First-principles data

4H-SiC, Sc–Mg defect pair (Sc_{Si}–Mg_{Si}), 4H, charge state -1, S = 1, Si(h) and Si(k) sites, approx. C1 symmetry; r2SCAN on HSE06 geometries (remark: the ground state is unsure); net spin on all the C atoms 1.81 electrons; net spin on all the Mg atoms 0.07 electrons; net spin on all the Sc atoms 0.08 electrons; net spin on all the Si atoms 0.04 electrons